Calculated properties

gaseous Cu(NHMe), name: (methylamido)copper
functional: CCSD(T)//ωB97X-D3(BJ)
remark: not checked against measurements
IP_vert: 7.62 eV
adiabatic IP: 7.25 eV
vertical first electron affinity: 0.68 eV
adiabatic electron affinity E_ea: 0.71 eV
vertical detachment energy of the anion: 0.80 eV

Cl-atom loss on electron ionization of gaseous PtCl2(CO) (products: PtCl(CO)⁺ + Cl + 2 e⁻)
functional: CCSD(T)//ωB97X-D3(BJ)
remark: not checked against measurements
0 K thermochemical limit for the reaction: 12.31 eV

otherwise hydrogen-terminated Ge(110) surface, band of the bend of GeH bonded to three Ge (2 modes per cell) at the reacting site before the step GeH4(g) → GeH3* + H* (at two bonded surface atoms (bare Ge and bare Ge)), 1.4 nm² cell
functional: DFT-PBEsol
remark: not checked against measurements
infrared intensity per cell for polarization perpendicular to the surface: 1.2 km/mol

O interstitial in 1:1:2 (In:Ga:Zn) amorphous In-Ga-Zn oxide, at a site where it rests at charge 0 as a peroxide ion, with O bonded to Zn at 2.01 Å, In at 2.17 Å, and O bonded to Zn at 1.97 Å, In at 2.29 Å
functional: DD-PBE0
remark: a learned potential made the glass; not checked against measurements, and a related check on crystals missed; one site in one model; includes a lasting rearrangement of the glass
transition level ε(2-/0) measured down from the CBM: 1.32 eV
transition level ε(2-/0) measured from the VBM: 2.18 eV

elementary step CH3NCH2O* + * → CH3NCH2* + O* on Cu(111)
functional: RPBE//rev-vdW-DF2
forward activation barrier from the adsorbed reactant: 0.61 eV

gaseous COCl2, name: carbonyl chloride
functional: binary-encounter-Bethe (BEB) theory on Hartree-Fock orbitals with an ωB97M-V threshold
remark: not checked against measurements
12 eV total electron ionisation (EI) cross-section: 0.0195 Å²
15 eV total electron ionisation (EI) cross-section: 0.590 Å²
20 eV total electron ionisation (EI) cross-section: 2.26 Å²
30 eV total electron ionisation (EI) cross-section: 5.03 Å²
50 eV total electron ionisation (EI) cross-section: 7.57 Å²
70 eV total electron ionisation (EI) cross-section: 8.28 Å²

near-interface Ge dangling bond backed by three Ge, GeO2 on Ge(001), 1.5 Å into the Ge from interface 2, total charge 0, reaction: Ge• + H2 → Ge-H + H
functional: r2SCAN+rVV10
remark: one path at one site in one model; the released atom ends up bonded, not free; not checked against measurements
energy change from the isolated neutral dangling bond and gaseous H2 to the initial state: 0.20 eV
TS energy referenced to the separated reactants, neutral dangling bond and gas-phase H2: 1.51 eV
reaction energy for infinitely separated reactants and products: 1.81 eV

aqueous cleavage of the As-O bond of As(OH)2-OAs(OH)2 (a cluster model of the native oxide of a III-V compound of As) by HCl, 3 further explicit waters, etchant at 1 mol/L, its parts already together, direct path with no adduct
functional: LC-ωPBE-D3(BJ)/SMD//B3LYP-D4
remark: this method missed its lab check
Gibbs free energy barrier at 25 °C (largest rise from the reactants or any preceding minimum): 56.3 kJ mol⁻¹
log10 of the per-bond transition state theory rate in s⁻¹ at 25 °C with 1 M preformed etchant complex: 2.9

polar orthorhombic (space group No. 29) ZrO2 with Si on 6.25% of cation sites and uncompensated V_O on 1.56% of the O sublattice, stress-free, one quasi-random Zr30Si2O63 cell, uniform polarization reversal with the polar and spacer layers swapping roles
functional: DFT-PBEsol
remark: the same calculation in r2SCAN+rVV10 missed its lab check; real films switch at far lower fields
theoretical intrinsic coercivity from the steepest slope of the polarization-reversal path, forward: 15.3 MV/cm
intrinsic coercive field for backward switching, from the steepest slope of the energy path: 5.1 MV/cm

free-standing monolayer h-BN with one H-functionalized pore (six-atom ring vacancy, one H at each of the 6 rim sites) and a single HF molecule on the sheet, at the transition state for passing through
functional: r2SCAN+rVV10
max. harmonic vib. freq. of the guest (frozen host): 3309 cm-1
ω_harm of the guest (2nd highest mode, fixed sheet): 761 cm-1
harmonic wavenumber ν̃ of the 3rd highest guest mode (rigid sheet): 566 cm-1
4th highest harmonic frequency from the guest-only partial Hessian: 270 cm-1
5th highest harmonic frequency from the guest-only partial Hessian: 210 cm-1

vacuum-separated HfO2 (-101) slab containing 8 cation layers and constructed from the monoclinic structure (space group P21/c), with 5 H2O taken up on each face per 35 Å² cell
functional: r2SCAN+rVV10
remark: not checked against measurements
surface stress along the 5.18 Å cell edge (tensile positive): -0.10 N/m
surface stress f_⊥ (perpendicular to the 5.18 Å cell edge, positive for tension): 1.53 N/m
abs. shear surface stress (along the 5.18 Å cell axis): 0.14 N/m

Li and Ga co-doped wurtzite ZnO (8.33% and 8.33% of cation sites, respectively), stress-free, one quasi-random Zn40Li4Ga4O48 cell, uniform polarization reversal through the layered hexagonal structure
functional: HSE06 on r2SCAN+rVV10 geometries
computed band gap E_g (at the transition state): 2.52 eV

bare TiN(100), reaction AlMe3 → AlMe2* + Me* (AlMe3 = trimethylaluminium), 1.16 nm² cell
functional: RPBE//r2SCAN+rVV10
remark: r2SCAN+rVV10 missed its lab check on barriers
activation energy E_a referenced to the adsorbed state: 1.49 eV
ΔE_TS (vs. separated reactants): 0.99 eV

gas-phase reaction CH3CH2NHCH3 → CH3NH2 + C2H4
functional: ωB97M(2)//PBE0-D3(BJ)
remark: the same calculation in ωB97M-V missed its lab check on main-group barriers
single-step activation enthalpy at 298 K: 276.5 kJ mol⁻¹

wurtzite AlN alloyed with Gd at 8.33% of the cation sites, stress-free, one quasi-random Al44Gd4N48 cell, lowest unconstrained path found for polarization reversal in 48 formula units
functional: r2SCAN+rVV10
remark: not checked against measurements
ferroelectric switching energy barrier: 71.6 meV per formula unit

hexagonal La2O3 in No. 164, ruthenium interstitial migration, path: the lowest for long-range travel within one plane, charge +1
functional: DFT-HSE06
remark: the supercell may bias an open shell's anisotropy; not checked against measurements
strain derivative of the migration barrier for biaxial strain in the (001) plane (tensile positive): -61 meV/%
lower limit over orientations of the slope of hopping barrier versus tensile strain, uniaxial loading along [100]: -68 meV/%
upper limit over orientations of the slope of hopping barrier versus tensile strain, uniaxial loading along [100]: 32 meV/%